First-principles data

DFT-PBE gives Cd2Zn2Se2TeS (P3m1) (1 + 1 superlattice) a directional harmonic mean hole mass ⟨1/m$_{h}$*⟩⁻¹ of 0.210 mₑ. DFT-PBEsol predicts that Al$_{2}$GaInP$_{4}$ (Pm) (2/2 superlattice) has a directional harmonic mean hole mass ⟨1/m$_{h}$*⟩⁻¹ of 0.344 mₑ.